DFT results

- MoV4SSe9 in R3m, rhombohedral, neutral vacant Se site (site 3 of 9), 45-atom cell, from the pure elements: PET-OMat-S (machine-learned potential) (remark: doubtful: it includes the strain energy of another functional's geometry) energy of formation 1.31 eV
- Al5As2P2Sb in Imm2, orthorhombic: DFT (r2SCAN) average volume per atom 23.0 Å3/atom
- Sc5CoAg4 in P4/mmm, (110) surface, 4.6 Å film: DFT (PBEsol) work function φ 3.47 eV
- Ag4SiGeS6 in Cm, monoclinic: SCAN optical absorption threshold at 10 per micron 2.139 eV, spectral reflectance at 589 nm 26.45 %, n(589 nm) 3.053, extinction coefficient k at 589 nm 0.421, n(193 nm) 2.238, extinction coefficient k at 193 nm 1.400
- AgRa2ReS2O4 in I4/mmm, tetragonal: SCAN (remark: doubtful: it includes the strain energy of another functional's geometry) enthalpy of mixing ΔH_mix from the Fm-3m end members AgRa2ReO6 and AgRa2ReS6 64.23 meV/atom
- CsBiSTe in R3m, rhombohedral: r²SCAN+D4 effective mass of electrons 0.19 mₑ
- InGa7As8 in Pm, monoclinic, Si at the Ga position (site 2 of 7), 1 in 14: OFR2 calculated E_gap (HOMO-LUMO) 0.000 eV
- Sc2Ag2SnS6 in C2/m, monoclinic, neutral S antisite on the Ag site, 33-atom cell, from the pure elements: MS1 (remark: doubtful: it includes the strain energy of another functional's geometry) energy of formation 1.67 eV
- TiVCrMn in P4mm, tetragonal: DFT (r2SCAN) unit-cell parameter a 2.917 Å, unit-cell edge length c 5.925 Å
- MgZn2 in C2/c: DFT-LDA near-Fermi-level density of states (DOS, window half-width ≈ 0.2 eV) 0.262 states/eV per atom
- MgZrCo2 in Fm-3m, cubic: PET-OMat-S (machine-learned potential) incompressibility 128 GPa
- TiTaPt2Al4 in Pmm2, orthorhombic, neutral vacant Pt site (next to 6 Al, 2 Pt, 2 Ta and 2 Ti), 32-atom cell: DFT (r2SCAN) average outward relaxation of the first-neighbor shell around the defect -0.009 Å, maximum host-atom displacement 0.107 Å
- CuPN2 in I-42d, tetragonal: DSH calculated maximum bandgap in the neighbourhood of the Fermi energy 4.226 eV, calculated E_gap (HOMO-LUMO) 4.226 eV
- BaAg2(11-20) slab in P6/mmm, hexagonal, 7.2 Å film: optB88-vdW (remark: doubtful: it includes the strain energy of another functional's geometry) γ_surf 0.72 J/m²
- Ag2Te2Se(100) slab in C2/m, monoclinic, 6.9 Å film: DFT (PBEsol) γ_surf 0.52 J/m²
- Ti4O5 in I4/m, tetragonal, W at the Ti position, 1 in 16: hybrid DFT (HSE06) ΔE_sub 4.36 eV
- Ba3WO6 in C2/m, As substituting for O (3-fold site), 1 in 24: DFT (r2SCAN) unit-cell parameter a 10.38 Å, cell parameter along the b axis 6.010 Å, unit-cell edge length c 6.572 Å, average distance from the dopant site to its nearest neighbor 2.768 Å, atomic volume change ΔΩ/Ω0 4.897 %
- RhMn3Te8, neutral vacant Mn site in a sheet, 36-atom cell: DFT (PBEsol) near-Fermi-level density of states (DOS, window half-width ≈ 0.4 eV) 0.514 states/eV per atom, spin polarization near the Fermi level -5.34 %, net μ_spin per cell 19.99 μB, largest single-site spin moment (m_max) 2.945 μB
- MgPt6Bi in P4/mmm, tetragonal, Ag at the Pt position (next to 4 Mg and 8 Pt), 1 in 24: DFT (r2SCAN) near-Fermi-level density of states (DOS, window half-width ≈ 0.4 eV) 0.450 states/eV per atom
- LuCu2O4 in I41/a, tetragonal, neutral vacant O site, 28-atom cell, from the pure elements: MACE-MPA-0 (machine-learned potential) energy of formation 2.24 eV
- In2SnO5 in Cmcm, (001) surface, 10.5 Å film: DFT (r2SCAN) VBM depth below vacuum 7.25 eV
- CdZn5S6 in Cm, neutral Zn-on-Cd antisite, 48-atom cell, from the pure elements: r²SCAN+SOC (remark: doubtful: it includes the strain energy of another functional's geometry) energy of formation -0.36 eV
- ThSe2Cl2 in C2/m, monoclinic, two-dimensional (2D) nanosheet, 2 layers: r²SCAN+D3(BJ) electron affinity 4.32 eV
- YFeCo3B in P6/mmm, hexagonal, Al at the B position, 1 in 6: PET-OMat-S (machine-learned potential) ΔE_sub 1.41 eV